Simulation summary

InGaZnO4 (amorphous, low density, 5.24 g/cm³), O atom (neighbours Ga at 1.86 Å (which has 4 O), Ga at 2.02 Å (5 O), In at 2.24 Å (6 O), In at 2.37 Å (5 O); 3.37 Å from the defect) at an O vacancy (charge 0; the missing O was bonded to 2 Ga and 1 Zn; nearest metals Zn at 1.5 Å, Ga at 1.5 Å, Ga at 2.6 Å, In at 3.3 Å and In at 3.8 Å) | DFT (r2SCAN) (remark: such values missed their lab check; a learned potential made the glass; includes a lasting rearrangement of the glass) | C_Q(¹⁷O): -2.55 MHz | asymmetry parameter η of the electric field gradient tensor: 0.65